Crystal	Case	Method	Remark	Result
bare W(110) slab	one impact of a neutral 5 eV F atom, θ = 0° from the surface normal, impact parameter b = 0.87 Å (W, top layer) and 0.84 Å (W, depth 2.1 Å), T_slab = 0 K, depth = 0 at the topmost host atom, negative above	r2SCAN molecular dynamics	one trajectory, not a mean	depth of the projectile (at 1.1 fs) -3.01 Å; depth of the projectile (at 8.3 fs) -2.38 Å; depth of the projectile (at 15 fs) -1.74 Å; depth of the projectile (at 22.4 fs) -1.16 Å; depth of the projectile (at 23.7 fs) -1.12 Å; depth of the projectile (at 32 fs) -1.26 Å
bare Cu(111) slab	one impact of a neutral 50 eV Ar atom, incident angle 55° (0° = normal), undeflected path 1.03 Å from one Cu and 1.82 Å from a second, both in the top layer, sample at 0 K, depths referenced to the topmost host atom, negative outward	r2SCAN molecular dynamics	one trajectory, not a mean	depth of the projectile (at 0.8 fs) -3.83 Å; depth of the projectile (at 5 fs) -3.46 Å; depth of the projectile (at 9.2 fs) -3.09 Å; depth of the projectile (at 13.4 fs) -2.71 Å; depth of the projectile (at 17.6 fs) -2.34 Å; depth of the projectile (at 21.8 fs) -1.98 Å
(100) surface of silicon, initially bare with p(2×2) buckled dimers, after addition of 13.5 fluorine atoms per square nanometer	one impact of a neutral 25 eV Kr atom, normally incident, aim offset 0.1 Å from the highest Si atom, line passing F (0.8 Å above the top) at 1.30 Å and F (0.6 Å above the top) at 1.50 Å, slab 0 K, depth origin at the host's highest atom, increasing downward, negative above	r2SCAN molecular dynamics	the slab is thin for this impact; one trajectory, not a mean	depth of the projectile (at 1.3 fs) -3.88 Å; depth of the projectile (at 9.8 fs) -3.23 Å; depth of the projectile (at 18.5 fs) -2.58 Å; depth of the projectile (at 27.9 fs) -1.94 Å; depth of the projectile (at 34.7 fs) -1.58 Å; depth of the projectile (at 46 fs) -1.27 Å
bare TiN(100) surface	one impact of a neutral 5 eV H atom, incidence angle 0° from the normal, aimed 0.1 Å from the highest Ti, line passing an Ti (depth 0.2 Å) at 0.10 Å and an N (depth 2.2 Å) at 0.10 Å, 0 K, depths below the host's topmost atom, negative if above	r2SCAN molecular dynamics	one trajectory, not a mean; leaves out the loss to the electrons, which may be larger	depth of the projectile (at 0.3 fs) -2.66 Å; depth of the projectile (at 2.1 fs) -2.03 Å; depth of the projectile (at 3.9 fs) -1.40 Å; depth of the projectile (at 6.1 fs) -0.86 Å; depth of the projectile (at 7.1 fs) -0.96 Å; depth of the projectile (at 9.2 fs) -1.60 Å
bare MgO(100)	one impact of a neutral 50 eV Ar atom, incident along the normal, aimed at a point 0.1 Å from the middle of the widest gap between the top atoms, on a line that passes 1.40 Å from O at the top and 1.45 Å from Mg at the top, slab at 0 K, depths below the host's highest atom, negative above it	r2SCAN molecular dynamics	one trajectory, not a mean	depth of the projectile (at 0.8 fs) -3.77 Å; depth of the projectile (at 5 fs) -3.12 Å; depth of the projectile (at 9.2 fs) -2.47 Å; depth of the projectile (at 13.4 fs) -1.82 Å; depth of the projectile (at 17.8 fs) -1.18 Å; depth of the projectile (at 21.8 fs) -0.67 Å
monolayer hexagonal BN (h-BN), freestanding	one impact of a neutral 25 eV Cl atom, at normal incidence, trajectory 0.71 Å from an outermost B and 0.73 Å from an outermost N, 0 K substrate, depths referenced to the uppermost host atom, positive downward, negative above it	r2SCAN molecular dynamics	one trajectory, not a mean	depth of the projectile (at 0.8 fs) -3.41 Å; depth of the projectile (at 6.1 fs) -2.78 Å; depth of the projectile (at 11.5 fs) -2.15 Å; depth of the projectile (at 16.9 fs) -1.54 Å; depth of the projectile (at 22 fs) -1.08 Å; depth of the projectile (at 25.2 fs) -0.90 Å
rearranged NH2/NH-functionalized a-Si3N4 surface	one impact of a neutral 25 eV H atom, normally incident, aim offset 0.1 Å from the highest Si atom, line passing H (0.7 Å above the top) at 0.60 Å and N (at the top) at 0.66 Å, slab 0 K, depth origin at the host's highest atom, increasing downward, negative above	r2SCAN molecular dynamics	one trajectory, not a mean; a learned potential made the glass	depth of the projectile (at 5.9 fs) 0.22 Å; depth of the projectile (at 7 fs) 0.73 Å; depth of the projectile (at 11.2 fs) 1.64 Å; depth of the projectile (at 15.5 fs) 2.13 Å; depth of the projectile (at 15.7 fs) 2.12 Å; depth of the projectile (at 18.1 fs) 1.20 Å
a-SiO2 with F (reconstructed)	one impact of a neutral 25 eV Ar atom, incident along the normal, aimed at a point 0.1 Å from the highest atom, which is F, on a line that passes 0.10 Å from F 0.8 Å above the top and 1.02 Å from Si 0.4 Å below the top, slab at 0 K, depths below the host's highest atom, negative above it	r2SCAN molecular dynamics	the slab is thin for this impact; one trajectory, not a mean; a learned potential made the glass	depth of the projectile (at 109.3 fs) -0.36 Å; depth of the projectile (at 309.9 fs) 2.24 Å; depth of the projectile (at 513.9 fs) 3.06 Å; depth of the projectile (at 708.9 fs) 0.98 Å; depth of the projectile (at 945.9 fs) -1.83 Å
clean m-ZrO2(-111)	one impact of a neutral 25 eV Ar atom, incident at 90° to the surface plane, undeflected path 0.79 Å from O and 1.61 Å from Zr, respectively 1.2 and 1.2 Å beneath the highest host atom, depth positive below that atom, target temperature 0 K	r2SCAN molecular dynamics	one trajectory, not a mean	depth of the projectile (at 1.2 fs) -2.92 Å; depth of the projectile (at 7.1 fs) -2.27 Å; depth of the projectile (at 13 fs) -1.62 Å; depth of the projectile (at 18.9 fs) -0.98 Å; depth of the projectile (at 25 fs) -0.36 Å; depth of the projectile (at 31.7 fs) 0.16 Å
bare monoclinic HfO2(-111)	one impact of a neutral 25 eV N atom, incident along the normal, on a line that passes 0.80 Å from O 1.2 Å below the top and 1.59 Å from Hf 1.2 Å below the top, slab at 0 K, depths below the host's highest atom, negative above it	r2SCAN molecular dynamics	one trajectory, not a mean	depth of the projectile (at 18.6 fs) 0.66 Å; depth of the projectile (at 23.1 fs) 1.16 Å; depth of the projectile (at 64.1 fs) 2.05 Å; depth of the projectile (at 130.4 fs) -0.17 Å; depth of the projectile (at 230.6 fs) -0.53 Å; depth of the projectile (at 373.3 fs) 0.01 Å
Cl-terminated Si0.5Ge0.5(100)-(2×1) (one Cl per dimer atom)	one impact of a neutral 50 eV Kr atom, perpendicular incidence, path 0.53 Å from Cl lying 2.0 Å above the top and 1.22 Å from Ge lying at the top itself, slab temperature 0 K, depths referenced to the highest host atom, positive downward	r2SCAN molecular dynamics	the slab is thin for this impact; one trajectory, not a mean	depth of the projectile (at 0.8 fs) -5.80 Å; depth of the projectile (at 6.7 fs) -5.17 Å; depth of the projectile (at 12.6 fs) -4.54 Å; depth of the projectile (at 18.6 fs) -3.91 Å; depth of the projectile (at 25.3 fs) -3.29 Å; depth of the projectile (at 26.4 fs) -3.20 Å
bare Mo(110) slab	one impact of a neutral 50 eV Ar atom, incident angle 55° (0° = normal), undeflected path 1.26 Å from one Mo and 1.00 Å from a second, both in the top layer, sample at 0 K, depths referenced to the topmost host atom, negative outward	r2SCAN molecular dynamics	one trajectory, not a mean	depth of the projectile (at 0.8 fs) -4.03 Å; depth of the projectile (at 5 fs) -3.66 Å; depth of the projectile (at 9.2 fs) -3.29 Å; depth of the projectile (at 13.4 fs) -2.91 Å; depth of the projectile (at 17.6 fs) -2.54 Å; depth of the projectile (at 21.8 fs) -2.17 Å
a-Al2O3 with F (reconstructed)	one impact of a neutral 5 eV H atom, polar angle 0°, aim 0.1 Å from highest Al, trajectory clearing F at 1.3 Å above the top by 0.84 Å and Al at the top by 0.10 Å, T_slab = 0 K, depth origin at the host's highest atom, positive downward	r2SCAN molecular dynamics	one trajectory, not a mean; a learned potential made the glass	depth of the projectile (at 0.3 fs) -4.03 Å; depth of the projectile (at 2.3 fs) -3.40 Å; depth of the projectile (at 4.4 fs) -2.78 Å; depth of the projectile (at 6.5 fs) -2.17 Å; depth of the projectile (at 9.1 fs) -1.52 Å; depth of the projectile (at 11.4 fs) -1.19 Å